Calculated properties

hexagonal NbN(101̄0)/InSe(0001) (P6̄m2) junction / r2SCAN+rVV10 (remark: this method failed a lab check: work of separation) / work of separation 0.31 J/m²